First-principles data

Compound	Symmetry	Case	Method	Result
AlNbSe2Te2	-	isolated sheet	GGA-PBEsol	average nearest-neighbor distance 2.612 Å; z_max − z_min of the atomic positions 3.438 Å; lattice constant a 3.350 Å; lattice parameter b 6.763 Å; average distance from the Nb site to its 6 nearest neighbors 2.691 Å
α-quartz SiO2	-	+2% biaxial strain parallel to (0001), zero out-of-plane strain	GGA-PBE	average nearest-neighbor distance 1.626 Å; shortest O nearest-neighbour distance 1.626 Å; d_max from O to its first coordination shell 1.628 Å
Pb2TiSnO6	P4/mmm	using the Ba2TiSnO6 cell parameters	r²SCAN	average nearest-neighbor distance 2.167 Å; average distance from the Pb site to its 12 nearest neighbors 2.877 Å
InSi2TaO8	I-4m2	using the BiSi2TaO8 cell parameters	GGA-PBE	average nearest-neighbor distance 1.761 Å; average distance from the In site to its 8 nearest neighbors 2.321 Å
InAl2AsSb2	P3m1	using the GaAl2AsSb2 cell parameters	GGA-PBE	average nearest-neighbor distance 2.595 Å; average distance from the In site to its 4 nearest neighbors 2.692 Å
NbS2	P-3m1	on the lattice of PtS2	PBE+D3(BJ)	average nearest-neighbor distance 2.468 Å; average distance from the Nb site to its 6 nearest neighbors 2.468 Å
InAlPSb	Pmm2	[010], [100] shear strain component = +4.5%	GGA-PBE	average nearest-neighbor distance 2.548 Å; shortest Sb nearest-neighbour distance 2.655 Å; d_max from Sb to its first coordination shell 2.790 Å
Zn2SSe	P3m1	+2% biaxial strain parallel to (0001), zero out-of-plane strain	GGA-PBE	average nearest-neighbor distance 2.416 Å; shortest Zn nearest-neighbour distance 2.377 Å; d_max from Zn to its first coordination shell 2.505 Å